Computed values

formula	symmetry	system	functional	remark	result
α-quartz silica	-	pair made of a native O interstitial and a substitutional Ge impurity at the Si site, charge +2, spin 1, about C1 symmetry, nucleus: O with 1 O at 1.22 Å and 1 Si at 1.93 Å, 1.22 Å from the atom with the most spin	r²SCAN on HSE06 geometries	-	oxygen-17 quadrupole coupling constant (QCC) -9.99 MHz; Voronoi spin population of the atom 0.710 electrons
polar orthorhombic hafnia	Pca21, No. 29	pair made of an interstitial H atom and an interstitial H atom, charge +1, spin 1/2, about C1 symmetry, nucleus: O with 1 H at 1.04 Å and 3 Hf at 2.11 to 2.32 Å, 1.04 Å from the atom with the most spin	r²SCAN on HSE06 geometries	this charge is never the stable one; the electron may be partly the host's own	oxygen-17 quadrupole coupling constant (QCC) -5.57 MHz; Voronoi spin population of the atom 0.099 electrons
monoclinic zirconium dioxide	P21/c, No. 14	substitutional Ge impurity at the Zr site, charge +1, spin 1/2, about C1 symmetry, nucleus: O with 3 Zr at 2.06 to 2.15 Å, 2.62 Å from the atom with the most spin	r²SCAN on HSE06 geometries	-	oxygen-17 quadrupole coupling constant (QCC) -1.00 MHz; Voronoi spin population of the atom 0.090 electrons
anatase titanium dioxide	I41/amd, No. 141	substitutional Sn impurity at the Ti site, charge +1, spin 1/2, about C2v symmetry, nucleus: O with 3 Ti at 1.92 to 1.99 Å, 2.71 Å from the atom with the most spin, mean of 4 alike	hybrid DFT (HSE06)	the sign means little, as η is near 1	oxygen-17 quadrupole coupling constant (QCC) 1.18 MHz; quadrupole asymmetry parameter 0.97
hafnon (hafnium silicate)	-	pair made of an O monovacancy and a substitutional N impurity at the O site, charge 0, spin 1/2, about Cs symmetry, nucleus: O with 1 Si at 1.63 Å and 2 Hf at 2.14 to 2.22 Å, 3.5 Å from the atom with the most spin, mean of 2 alike	r²SCAN on HSE06 geometries	this charge is never the stable one	oxygen-17 quadrupole coupling constant (QCC) -2.41 MHz; Voronoi spin population of the atom 0.032 electrons
theta-aluminum oxide	-	substitutional N impurity at the O site, charge 0, spin 1/2, on the O site with 3 Al at a mean 1.79 Å, about Cs symmetry, nucleus: O with 4 Al at 1.79 to 2.00 Å, 2.86 Å from the atom with the most spin, mean of 2 alike	r²SCAN on HSE06 geometries	-	oxygen-17 quadrupole coupling constant (QCC) -0.88 MHz; Voronoi spin population of the atom 0.005 electrons
HfZrO4	Pc	N on O's site, polar orthorhombic phase, Hf and Zr in alternate (001) planes, charge +2, spin 1/2, on the O site with 2 Hf and 1 Zr at a mean 2.11 Å, about C1 symmetry, nucleus: O with 2 Zr at 2.05 to 2.16 Å and 1 Hf at 2.10 Å, 2.57 Å from the atom with the most spin	r²SCAN on HSE06 geometries	-	oxygen-17 quadrupole coupling constant (QCC) 1.58 MHz; Voronoi spin population of the atom 0.037 electrons
wurtzite ZnO	P63mc	Sn on Zn's site next to a vacancy of Zn, charge +1, spin 1/2, about C1 symmetry, nucleus: O with 4 Zn at 1.95 to 1.99 Å, 3.02 Å from the atom with the most spin	r²SCAN on HSE06 geometries	-	oxygen-17 quadrupole coupling constant (QCC) -0.68 MHz; Voronoi spin population of the atom 0.044 electrons
IGZO	P2/m, No. 10	pair made of a Zn antisite on the Ga site and a Zn antisite on the Ga site, Ga and Zn ordered in rows, charge +1, spin 3/2, about Cs symmetry, nucleus: O with 2 Ga at 1.91 to 2.15 Å and 2 Zn at 1.98 to 2.01 Å, 4.32 Å from the atom with the most spin, mean of 2 alike	DD-PBE0 on HSE06 geometries	the sign means little, as η is near 1	oxygen-17 quadrupole coupling constant (QCC) -2.56 MHz
beta-gallium(III) oxide	C2/m, No. 12	native O interstitial, charge -1, spin 1/2, about Ci symmetry, nucleus: O with 3 Ga at 1.81 to 1.95 Å, 4.59 Å from the atom with the most spin, mean of 2 alike	r²SCAN on HSE06 geometries	this charge is never the stable one	oxygen-17 quadrupole coupling constant (QCC) 6.34 MHz; Voronoi spin population of the atom 0.012 electrons